First-principles data

Ag₂Ba₄CoCuN₂ (#139) | GGA-PBEsol | volume 23.3 Å³ per atom
CdMg₂Te₆Zn₃ (#156) | GGA-PBEsol | volume 24.5 Å³ per atom
Ag₃Zn (#221) | MS2 | volume 16.0 Å³ per atom
GaLiSSe (#160) | HSE06+D3(BJ) | volume 18.4 Å³ per atom
GeLa₂Ru₂Si (#99) | r2SCAN+SOC | volume 21.9 Å³ per atom
SnSiP2 (I-42d) | HSE06 | volume 21.4 Å³ per atom
ErPtBi (F-43m), -1% biaxial strain in the (001) plane | r²SCAN | volume 24.6 Å³ per atom
NiPtTa₁₀ (#12) | HSE06 | volume 17.1 Å³ per atom